formula	symmetry	method	average volume per atom [A^3/atom]
Na5AuBr4	C2/m	r2SCAN	26
Ti8AlGa5	C2/m	SevenNet-0 (machine-learned potential)	16